Simulation summary

compound, functional, heat of formation [eV/atom], measured
rock-salt InN, PET-OMat-S (machine-learned potential), 0.25, InN (P63mc): formation enthalpy = -4.2 kcal/mol (298 K)